Computed values

Crystal, Functional, Remark, Dissociation energy at 0 K [eV]
unimolecular decomposition Mo(C₂H₄)(CO)₂⁻ → CO + Mo(C₂H₄)(CO)⁻ in vacuum, ωB97M-V//ωB97X-D3(BJ), not checked against measurements; a ground state's spin is unsure, 2.20